Simulation summary

DFT (r2SCAN) run on cubic InP (F-43m, no. 216), O-for-P substitution finished: ε(1+/0) − Ev = 0.87 eV
hybrid DFT (HSE06) run on TiO2 (P42/mnm), Pd migration by the interstitial mechanism, rutile, charge +2 finished: Em along [0 0 1] = 0.86 eV
DFT (r2SCAN) run on Ho2NiSn6(001) surface (Cmmm, no. 65), a half layer of Ho2Sn2 termination above NiSn4 finished: tensile surface stress τ averaged over in-plane directions = 0.7 N/m
DFT (r2SCAN) run on fergusonite HoNbO4(11-1) surface, O termination above Ho finished: displacement of surface oxygen atoms away from the middle of the slab = 0.07 angstrom
r2SCAN with HSE06 band edges run on Sr2V2O7 (C2/m), W on V's site finished: no. of unpaired e⁻ (charge +1) = 0.00, no. of unpaired e⁻ (charge 0) = 1
DFT (r2SCAN) run on Ti(CO3)2(011) surface (P2_1/c, no. 14), O (out of CO) termination above C (out of CO) and O finished: displacement of surface oxygen atoms away from the middle of the slab = -0.22 angstrom
DFT (r2SCAN) run on GdPdSb(0001) surface (P6_3mc, no. 186), a half layer of Gd termination above Sb finished: electron work function = 2.35 eV
r2SCAN+rVV10 run on Ba2MgPt (R3m, no. 160) finished: energy of exfoliation = 32.7 meV Å⁻², per-atom exfoliation energy = 151 meV atom⁻¹, monolayer density of states at the Fermi level = 0.76 per eV per atom, single-layer work function Φ = 2.46 eV, layer thickness z_max − z_min from atomic coordinates = 4.33 angstrom
r2SCAN with HSE06 band edges run on ordered Sr0.8Ca0.2O (I4/m, no. 87), missing O atom, Wyckoff position 2b at (0, 0, 0.5), most favourable chemical potential limit for the defect (remark: further charges may be stable) finished: formation energy (EF = Eg/2) = -0.62 eV
r2SCAN with HSE06 band edges run on ordered In0.5Ga1.5O3 (P-1, no. 2), Mg-for-In substitution (remark: further charges may be stable) finished: 0–0 transition energy for electron capture starting from charge state 0 = 2.40 eV, Franck–Condon shift for electron capture at charge 0 = 1.06 eV, average vibrational quantum for electron capture by a centre of charge 0 = 55 meV, S (Huang–Rhys, lower bound) for e⁻ capture at q = 0 = 19.1, classical electron capture barrier ΔEb (initial charge 0) = 0.43 eV, Eem (radiative e⁻ capture, initial charge 0) = 1.34 eV
r2SCAN with HSE06 band edges run on stannite-type CuZn2InSe4, Mg-for-Cu substitution finished: ε(1+/0) − Ev = 1.42 eV, donor ionization energy (1+/0) = 0.01 eV
r2SCAN+rVV10 run on C30H26Cu3N4O10(11-1) surface (P-1, no. 2), H (out of C2H2) termination above COH3 (out of C2O3H4), H, CO2H (out of C2O3H4), 2 C, O, CuH, H, C2H (out of C2H2) and C3NH finished: tensile surface stress τ averaged over in-plane directions = 0.1 N/m
r2SCAN with HSE06 band edges run on ordered Cd0.8Zn0.2S (R3m, no. 160), S interstitial finished: no. of unpaired e⁻ (charge +2) = 0.00, no. of unpaired e⁻ (charge +1) = 1, no. of unpaired e⁻ (charge 0) = 0.00
hybrid DFT (HSE06) run on Cu6As4S9 (P1, no. 1), N-for-S substitution, site 1a: 0.25 0.49 1.01 finished: acceptor ionization energy (0/1-) = 0.04 eV, Ec − ε(0/1-) = 1.07 eV
r2SCAN+rVV10 run on Zn(N3)2 (P21/c), self-trapped electron finished: self-trapping energy EST = 1.44 eV, trap level below the conduction band edge = 3.41 eV, structural distortion energy ΔE_dist = 1.97 eV, hopping energy barrier E_hop = 0.89 eV
DFT (r2SCAN) run on MgTiIrAl (F-43m, no. 216), self-trapped hole (STH) (remark: no self-trapped carrier was found) finished: self-trapping energy EST = 0.00 eV
r2SCAN with HSE06 band edges run on YBO2Se (Cmc2_1, no. 36), Si-for-B substitution, at the allowed chemical potentials that minimize its formation energy finished: defect formation energy of the +1 charge state for EF at the valence band edge = 1.09 eV, defect formation energy of the 0 charge state for EF at the valence band edge = 2.52 eV, defect formation energy of the -1 charge state for EF at the valence band edge = 4.16 eV
RPA+ on HSE06's orbitals run on zinc-blende GaAs, interstitial Ge (Ge_i) diffusion, q = +2 finished: ΔEm for three-dimensional migration = 1.36 eV
r2SCAN+rVV10 run on ordered Zr0.75Ti0.25Se2 (R-3m, no. 166) finished: layer thickness z_max − z_min from atomic coordinates = 3.18 angstrom, layer strain upon isolation from the bulk = 0.0 %, interlayer spacing in the crystal = 6.33 angstrom, shortest interatomic distance between layers = 3.81 angstrom
r2SCAN with HSE06 band edges run on ordered Mg0.5Hg0.5S (P3m1, no. 156), S-on-Hg antisite (remark: further charges may be stable) finished: zero-phonon line (ZPL) for hole capture at q = 0 = 0.92 eV, structural relaxation energy after a defect of charge 0 captures a hole = 0.53 eV, mean phonon energy of the q → q + 1 hole-capture transition with q = 0 = 19 meV, ΔEb (classical, nonradiative hole capture, q = 0) = 0.07 eV
DFT (r2SCAN) run on L12 NbZn3(100) surface, NbZn termination above 2 Zn finished: electron work function = 4.20 eV
DFT (r2SCAN) run on FeAsS(100) surface (P2_1/c, no. 14), S termination above Fe finished: tensile surface stress τ averaged over in-plane directions = -0.9 N/m
DFT (r2SCAN) run on PrPd2Si2 (I4/mmm), (103) surface, ending in Pd over Si finished: electron work function = 3.88 eV
r2SCAN with HSE06 band edges run on Sr6CaHf(BO3)6 (R-3, no. 148), Ho-for-Ca substitution finished: free-to-bound emission linewidth at 300 K (hole capture in charge state 0) = 0.80 eV